Calculated properties

MnAg$_3$P$_2$O$_8$ in P$\bar{1}$, neutral O monovacancy (V$_{O}$) (site 4 of 4), 42-atom cell by PBEsol+U -> net μ$_{spin}$ per cell 12 μ_B, largest atomic spin magnetic moment 3.889 μ_B